Computed values

- Ga4Si2Y3 in C2/m: DFT-r2SCAN absorption cross section per unit volume of a small sphere in water from 400 to 700 nm 14 μm²/μm³, absorption cross section per unit volume of a small sphere in water from 700 to 1350 nm 3.7 μm²/μm³
- CoCuF6 in C2/m: r²SCAN+U+rVV10 stiffness matrix element C44 16.0 GPa, stiffness matrix element C55 122 GPa, stiffness matrix element C66 15.5 GPa, stiffness matrix element C15 -49.9 GPa, stiffness matrix element C25 7.1 GPa, stiffness matrix element C35 -10.6 GPa
- RuY3Zn2 in P4/mmm: DFT-r2SCAN mean interband ε″ (800–2500 nm) 18
- Ba2Ag4Sn3Ge in P-4m2: DFT-r2SCAN magnitude of CQ(Ge) 48.2 MHz, highest ν_NQR(Ge) 8.03 MHz
- RbK2AmV2O8 in P-3m1: DFT-r2SCAN mean Bader basin volume V_Bader of Rb 27.0 Å³, mean Bader basin volume V_Bader of K 19.5 Å³, mean Bader basin volume V_Bader of Am 17.6 Å³, mean Bader basin volume V_Bader of V 7.6 Å³, mean Bader basin volume V_Bader of O 17.9 Å³
- MnP2O8 in C2/c: r²SCAN+U energy above the convex hull 128 meV atom⁻¹, density 2.98 g/cm³
- DyTb2Te6Tl3 in C2/m: r²SCAN+rVV10 (remark: 4f levels left out) energy above the convex hull 0.0 meV atom⁻¹, density 7.55 g/cm³, formation energy with SOC -1.203 eV per atom
- anti-K2NiF4-type OSb2Sr4: r²SCAN+rVV10 band-gap shift per unit pressure -35.0 meV/GPa, calculated volume deformation potential of the band gap aV 1.63 eV, calculated change in the smallest direct energy gap per unit volumetric strain 1.61 eV, K 46.7 GPa
- Bi7Zr10 in P-31m: DFT-r2SCAN interband ε2 at 3 eV 13, interband ε2 at 5 eV 15
- CsCuLu2S4 in Cmcm: r²SCAN shifted to the HSE06 gap calculated blueshift of the absorption onset from the bandgap 0.34 eV, direct absorption edge (α = 10 μm⁻¹) 3.75 eV, 589 nm absorption coefficient due to k-conserving transitions 0.00 per μm, ideal solar cell efficiency η (thickness L = 0.5 μm, direct absorption) 9.7 %
- Cu2Mg3O12P3 in C2/c: DFT-r2SCAN electron DOS effective mass 25 mₑ, conduction-band effective DOS at 300 K 3.2e+21 cm⁻³, energy of the next same-spin conduction band above the lowest conduction band 2.74 eV, effective hole mass 3.2 mₑ, m*_DOS,h 8.2 mₑ, effective DOS Nv (T = 300 K) 5.9e+20 cm⁻³
- Ca2O7Si2Zn in P-421m: DFT-r2SCAN stiffness matrix element C11 160 GPa, stiffness matrix element C12 93.4 GPa, stiffness matrix element C13 57.2 GPa, stiffness matrix element C33 167 GPa, stiffness matrix element C44 28.0 GPa, stiffness matrix element C66 61.6 GPa